Calculated properties

HSE06 hybrid DFT predicts that vanadium (V, which isn't a vacancy) on Ge's site in rutile GeO2 (P42/mnm) (charge -1, spin 1, about D2h symmetry, nucleus: V with 6 O at 1.97 Å, part of the defect and with the most spin) (remark: transition-metal guests' couplings missed their lab check; the orbital term is left out, and may be large) has an isotropic ⁵¹V hyperfine coupling a of -123 MHz and an axial ⁵¹V hyperfine coupling b (A∥ = a + 2b) of 35.4 MHz.
HSE06 hybrid DFT gives a complex of Si-site B and Si-site vanadium in 4H-SiC (P63mc) (4H polytype, charge -1, spin 1/2, on the hexagonal site of Si and the quasi-cubic site of Si, about C1 symmetry, nucleus: V with 4 C at 1.95 to 2.02 Å, part of the defect and with the most spin) (remark: transition-metal guests' couplings missed their lab check; the orbital term is left out, and may be large) an isotropic ⁵¹V hyperfine coupling a of -63.3 MHz and an axial ⁵¹V hyperfine coupling b (A∥ = a + 2b) of -82.8 MHz.